First-principles data

Crystal & Symmetry & Method & Result \\
\hline
Mn4Pd15Au & P4/mmm & r²SCAN & V/N 15 A^3/atom \\
TiIrGa2 & Cmcm & r²SCAN & stiffness coefficient c$_{44}$ 48.9 GPa; stiffness coefficient c$_{55}$ 86.8 GPa; stiffness coefficient c$_{66}$ 24.6 GPa \\